DFT results

pyroxene CaGe2O6Zn, (110) facet by r²SCAN → E_surf 0.78 J/m²
C3S2 [Cmce], (011) facet by r2SCAN+rVV10 → E_surf 0.13 J/m²